## hydroxylated α-cristobalite SiO₂(101) with 4.9 single silanols per nm², etch step (*CH2)2(*O)SiF + HF(g) + NH3(g) → (*CH2)(*O)SiF2 + *CH3 + NH3(g) (HF breaking the Si-C back bond, with NH3 as the proton's relay; CH2 in place of two of the site's O neighbours), 1.63 nm² slab cell
r²SCAN+rVV10 results
length of the new Si-F bond in the product: 1.60 Å
length of the new C-H bond in the product: 1.08 Å